Simulation summary

Compound & System & Functional & Remark & Result \\
\hline
gas-phase electron-impact dissociative ionization Cu(PH3) + e⁻ → PH3⁺ + Cu + 2e⁻ & - & ωB97M-V//ωB97X-D3(BJ) & not checked against measurements & 0 K thermochemical threshold energy 10.26 eV \\
amorphous InGaZnO4 of low density (4.75 g/cm³) & In atom (with a share of the trapped electrons; neighbours O at 2.16, 2.16, 2.32 and 2.52 Å; nearest metal Ga at 2.70 Å; 1.8 Å from the defect) at an O vacancy (charge 0; the missing O was bonded to 2 In and 1 Ga; nearest metals Ga at 1.6 Å, In at 1.8 Å, In at 2.4 Å, Ga at 3.4 Å and In at 3.6 Å) & LAK on r2SCAN geometries & such values missed their lab check, which had only other elements; a learned potential made the glass & ¹¹⁵In quadrupolar coupling constant C_Q 234 MHz; quadrupolar asymmetry 0.41 \\
clean W(110) surface & reaction HfCl4 → HfCl3* + Cl* at a full inhibitor layer of benzaldehyde (bound by benzaldehyde → C7H5O* + ½ H2; 2.0 per nm²), slab cell with a surface area of 1.48 nm² & rev-vdW-DF2//r2SCAN+rVV10 & not checked against measurements; the inhibitors move aside, over an unknown barrier & reaction energy to the adsorbed products, relative to the separated reactants -1.31 eV \\
amorphous In-Ga oxide (In:Ga = 3:1) & O atom (bonded to 2 In and 1 Ga at 1.88 to 2.28 Å), defect-free, quenched sample 3 & r2SCAN & such values missed their lab check; a learned potential made the glass & ¹⁷O C_Q 3.86 MHz; quadrupolar asymmetry 0.59 \\